DFT results

PBEsol run on ordered Ge₁.₅Si₁.₅N₄ [R3], shear strain of +4.5% between the [0001] and [112̄0] directions finished: calculated band gap Eg = 2.92 eV
LDA run on AlBNSb [P-6m2] (remark: doubtful) finished: C44 = 13.45 GPa, ν (Hill average) = 0.249
PET-MAD-S 1.6 (machine-learned potential) run on ordered PbS₀.₅Se₀.₂₅Te₀.₂₅ [P2/m], ε_biax = -1.5% in the (001) plane, all other strains zero finished: elastic strain energy = 4.580 meV atom⁻¹, half-trace of the in-plane stress tensor (compression negative) = -1.702 GPa
SevenNet-l3i5 (machine-learned potential) run on copper aluminum telluride CuAlTe₂ [R3̄m] finished: bulk modulus B0 = 59 GPa